bare Mo(110) surface, reaction Hf(MeCp)2Me2 → HfC12H13* + H* + CH3* + CH3* (in which further bonds part too; Hf(MeCp)2Me2 = dimethylbis(methylcyclopentadienyl)hafnium), 1.12 nm² periodic slab model; RPBE//r2SCAN+rVV10 (remark: not checked against measurements; other bonds change too); reaction energy to the adsorbed products, relative to the separated reactants: -0.67 eV
clean TiN(100) surface, Mo(CO)6 adsorbed on a full inhibitor layer of pyridine (bound by pyridine → C5H4N* + ½ H2; 4.5 per nm²), less one molecule per cell,, 1.78 nm² slab cell, gas phase at 10 Pa; transition-state theory on optB88-vdW//r2SCAN+rVV10 (remark: not checked against measurements; its electronic state is in doubt; with estimated vibrations); log10 of the equilibrium fractional coverage by the intact molecule at 250 °C, ignoring reactions: -7.0